Computed values

Compound; Case; Functional; Remark; Result
dissociation of CH2C* into CHC* and H* on N-terminated ε-TaN(10-11); -; optB88-vdW//rev-vdW-DF2; not checked against measurements; reaction energy (each species adsorbed separately) -0.41 eV
dissociative electron attachment to gas-phase (SiCl3)2O yielding SiCl3OSiCl2⁻ + Cl; parent molecule: hexachlorodisiloxane; PBE0-D3(BJ)//ωB97X-D3(BJ); not checked against measurements; thermochemical threshold energy at 0 K 1.78 eV
bond scission in a free Rh(N2) molecule yielding Rh and N2; -; CCSD(T)//ωB97X-D3(BJ); "not checked against measurements; a ground state's spin is unsure; an atom's spin-orbit lowering may be too small"; bond dissociation energy at 0 K 0.82 eV
the gas-phase ion-pair formation e⁻ + SiCl3(StBu) → SiCl3⁻ + StBu⁺ (rearranged) + e⁻; -; B2GP-PLYP-D3(BJ)//ωB97X-D3(BJ); not checked against measurements; thermochemical threshold energy at 0 K 7.22 eV